DFT results

formula	space group	method	remark	surface energy [J/m2]
lithium bismuthate(011)	Pnna, #52	r2SCAN	may be polar	0.94